Calculated properties

r2SCAN+U predicts that the (061) surface of MnBaF<sub>4</sub> in Cmc2<sub>1</sub>, No. 36 has a surface energy of 0.52 J/m2. r²SCAN gives the (102) surface of SrBa<sub>3</sub>Sb<sub>2</sub>O<sub>9</sub> in P-1, No. 2 a surface energy of 1.03 J/m2. r²SCAN gives the (11-1) surface of RuNdBa<sub>2</sub>O<sub>6</sub> in C2/m, No. 12 a surface energy of 1.01 J/m2. r²SCAN gives the (110) surface of Ni<sub>4</sub>LaSi in Cmmm, No. 65 (NSP calculation) a surface energy of 1.65 J/m2. r²SCAN gives the (100) surface of SnMgO<sub>3</sub> in Pm-3m, No. 221 (remark: perhaps lowered by a distortion) a surface energy of 0.71 J/m2. r²SCAN predicts that the (310) surface of Ca4Al6O12Te in I-43m (remark: perhaps lowered by a distortion) has a surface energy of 1.43 J/m2. r2SCAN+rVV10 gives the (31-1) surface of HfAg<sub>2</sub>Ba<sub>2</sub>Se<sub>5</sub> in C2/m, No. 12 a surface energy of 0.52 J/m2. r²SCAN gives the (131) surface of Ti2CuSi4 in Cmcm a surface energy of 1.83 J/m2. r²SCAN gives the (110) surface of MoZrO<sub>4</sub> in Cmmm, No. 65 a surface energy of 1.32 J/m2. r2SCAN+rVV10 gives the (010) surface of Rb<sub>2</sub>Te<sub>2</sub> in Pbam, No. 55 a surface energy of 0.24 J/m2. r²SCAN gives the (11-22) surface of Pt<sub>2</sub>YB in P6<sub>2</sub>22, No. 180 a surface energy of 1.81 J/m2. r²SCAN gives the (221) surface of Au<sub>5</sub>Ag<sub>3</sub> in Cmmm, No. 65 a surface energy of 0.91 J/m2.